Crystal  Symmetry  Case  Method  Remark  Result
In2Te2S  I4_1md, tetragonal  mobile electrons  r2SCAN+SOC  -  Seebeck coefficient S at T = 900 K and doping concentration 1e+18 cm⁻³ -693 μV K⁻¹; Seebeck coefficient S at T = 900 K and doping concentration 1e+19 cm⁻³ -496 μV K⁻¹; Seebeck coefficient S at T = 900 K and doping concentration 1e+20 cm⁻³ -302 μV K⁻¹; Seebeck coefficient S at T = 900 K and doping concentration 1e+21 cm⁻³ -123 μV K⁻¹
BaAsSe2  C2, monoclinic  holes  HSE06+SOC  -  Seebeck coefficient S at T = 900 K and doping concentration 1e+18 cm⁻³ 759 μV K⁻¹; Seebeck coefficient S at T = 900 K and doping concentration 1e+19 cm⁻³ 561 μV K⁻¹; Seebeck coefficient S at T = 900 K and doping concentration 1e+20 cm⁻³ 363 μV K⁻¹; Seebeck coefficient S at T = 900 K and doping concentration 1e+21 cm⁻³ 168 μV K⁻¹
LaZr3F15  R3m, rhombohedral  holes  r2SCAN+SOC  The holes are so heavy that they may hop rather than move in bands, which the calculation assumes  Seebeck coefficient S at T = 900 K and doping concentration 1e+18 cm⁻³ 846 μV K⁻¹; Seebeck coefficient S at T = 900 K and doping concentration 1e+19 cm⁻³ 648 μV K⁻¹; Seebeck coefficient S at T = 900 K and doping concentration 1e+20 cm⁻³ 450 μV K⁻¹; Seebeck coefficient S at T = 900 K and doping concentration 1e+21 cm⁻³ 252 μV K⁻¹
Pb2O(SeO4)  C2/m, monoclinic  holes  r2SCAN+SOC  -  Seebeck coefficient S at T = 900 K and doping concentration 1e+18 cm⁻³ 786 μV K⁻¹; Seebeck coefficient S at T = 900 K and doping concentration 1e+19 cm⁻³ 588 μV K⁻¹; Seebeck coefficient S at T = 900 K and doping concentration 1e+20 cm⁻³ 390 μV K⁻¹; Seebeck coefficient S at T = 900 K and doping concentration 1e+21 cm⁻³ 200 μV K⁻¹
arsenic oxide trifluoride  P1, triclinic  holes  HSE06+SOC  -  Seebeck coefficient S at T = 900 K and doping concentration 1e+18 cm⁻³ 795 μV K⁻¹; Seebeck coefficient S at T = 900 K and doping concentration 1e+19 cm⁻³ 596 μV K⁻¹; Seebeck coefficient S at T = 900 K and doping concentration 1e+20 cm⁻³ 398 μV K⁻¹; Seebeck coefficient S at T = 900 K and doping concentration 1e+21 cm⁻³ 199 μV K⁻¹
BaSrTiS4  P21/m  holes  r2SCAN+SOC  -  Seebeck coefficient S at T = 900 K and doping concentration 1e+18 cm⁻³ 741 μV K⁻¹; Seebeck coefficient S at T = 900 K and doping concentration 1e+19 cm⁻³ 542 μV K⁻¹; Seebeck coefficient S at T = 900 K and doping concentration 1e+20 cm⁻³ 344 μV K⁻¹; Seebeck coefficient S at T = 900 K and doping concentration 1e+21 cm⁻³ 147 μV K⁻¹
YNbPt2Sn2  Pmn2_1, orthorhombic  mobile electrons  HSE06+SOC  -  Seebeck coefficient S at T = 900 K and doping concentration 1e+18 cm⁻³ -422 μV K⁻¹; Seebeck coefficient S at T = 900 K and doping concentration 1e+19 cm⁻³ -498 μV K⁻¹; Seebeck coefficient S at T = 900 K and doping concentration 1e+20 cm⁻³ -310 μV K⁻¹; Seebeck coefficient S at T = 900 K and doping concentration 1e+21 cm⁻³ -143 μV K⁻¹
Na2ZnSi2O6  Fdd2  electrons  HSE06+SOC  -  Seebeck coefficient S at T = 900 K and doping concentration 1e+18 cm⁻³ -541 μV K⁻¹; Seebeck coefficient S at T = 900 K and doping concentration 1e+19 cm⁻³ -344 μV K⁻¹; Seebeck coefficient S at T = 900 K and doping concentration 1e+20 cm⁻³ -162 μV K⁻¹
pseudowollastonite-type barium metagermanate  -  holes  r2SCAN+SOC  The holes are so heavy that they may hop rather than move in bands, which the calculation assumes  Seebeck coefficient S at T = 900 K and doping concentration 1e+18 cm⁻³ 848 μV K⁻¹; Seebeck coefficient S at T = 900 K and doping concentration 1e+19 cm⁻³ 650 μV K⁻¹; Seebeck coefficient S at T = 900 K and doping concentration 1e+20 cm⁻³ 452 μV K⁻¹; Seebeck coefficient S at T = 900 K and doping concentration 1e+21 cm⁻³ 254 μV K⁻¹
Li3AuO3  P4_2/mnm, tetragonal  mobile electrons  r2SCAN+SOC  -  Seebeck coefficient S at T = 900 K and doping concentration 1e+18 cm⁻³ -775 μV K⁻¹; Seebeck coefficient S at T = 900 K and doping concentration 1e+19 cm⁻³ -576 μV K⁻¹; Seebeck coefficient S at T = 900 K and doping concentration 1e+20 cm⁻³ -378 μV K⁻¹; Seebeck coefficient S at T = 900 K and doping concentration 1e+21 cm⁻³ -185 μV K⁻¹
BiInO2  P6_3/mmc, hexagonal  holes  r2SCAN+SOC  The undoped crystal's own electrons and holes change the coefficient by 10 μV/K or more up to 10²¹ per cm³ at 300 K, up to 10²¹ at 600 K and up to 10²¹ at 900 K, and the second set's often at heavier doping and lower temperature too. Those values, of which some even have their sign reversed, hang on the overlap, and on giving electrons and holes the same relaxation time. r2SCAN can close a real gap  Seebeck coefficient S at T = 900 K and doping concentration 1e+18 cm⁻³ 1 μV K⁻¹; Seebeck coefficient S at T = 900 K and doping concentration 1e+19 cm⁻³ 1 μV K⁻¹; Seebeck coefficient S at T = 900 K and doping concentration 1e+20 cm⁻³ 1 μV K⁻¹; Seebeck coefficient S at T = 900 K and doping concentration 1e+21 cm⁻³ -1 μV K⁻¹
SrLaMgNbO6  I-4, tetragonal  holes  r2SCAN+SOC  -  Seebeck coefficient S at T = 900 K and doping concentration 1e+18 cm⁻³ 873 μV K⁻¹; Seebeck coefficient S at T = 900 K and doping concentration 1e+19 cm⁻³ 675 μV K⁻¹; Seebeck coefficient S at T = 900 K and doping concentration 1e+20 cm⁻³ 477 μV K⁻¹; Seebeck coefficient S at T = 900 K and doping concentration 1e+21 cm⁻³ 281 μV K⁻¹
tetragonal lead tetroxide  -  mobile electrons  r2SCAN+SOC  -  Seebeck coefficient S at T = 900 K and doping concentration 1e+18 cm⁻³ -523 μV K⁻¹; Seebeck coefficient S at T = 900 K and doping concentration 1e+19 cm⁻³ -327 μV K⁻¹; Seebeck coefficient S at T = 900 K and doping concentration 1e+20 cm⁻³ -150 μV K⁻¹
powellite (calcium molybdenum oxide)  -  mobile electrons  HSE06+SOC  -  Seebeck coefficient S at T = 900 K and doping concentration 1e+18 cm⁻³ -767 μV K⁻¹; Seebeck coefficient S at T = 900 K and doping concentration 1e+19 cm⁻³ -569 μV K⁻¹; Seebeck coefficient S at T = 900 K and doping concentration 1e+20 cm⁻³ -371 μV K⁻¹; Seebeck coefficient S at T = 900 K and doping concentration 1e+21 cm⁻³ -182 μV K⁻¹
Sr3AlAs3  Cmce  electrons  HSE06+SOC  -  Seebeck coefficient S at T = 900 K and doping concentration 1e+18 cm⁻³ -584 μV K⁻¹; Seebeck coefficient S at T = 900 K and doping concentration 1e+19 cm⁻³ -388 μV K⁻¹; Seebeck coefficient S at T = 900 K and doping concentration 1e+20 cm⁻³ -208 μV K⁻¹; Seebeck coefficient S at T = 900 K and doping concentration 1e+21 cm⁻³ -82 μV K⁻¹
SrAl2O4  Ama2  electrons  r2SCAN+SOC  -  Seebeck coefficient S at T = 900 K and doping concentration 1e+18 cm⁻³ -537 μV K⁻¹; Seebeck coefficient S at T = 900 K and doping concentration 1e+19 cm⁻³ -340 μV K⁻¹; Seebeck coefficient S at T = 900 K and doping concentration 1e+20 cm⁻³ -158 μV K⁻¹